| formula | symmetry | method | mixing energy relative to CdS and ZnS in the F$\bar{4}$3m structure [meV/atom] |
|---|---|---|---|
| ordered Zn$_{0.5}$Cd$_{0.5}$S | P$\bar{4}$m2 | GGA-PBEsol | 15.32 |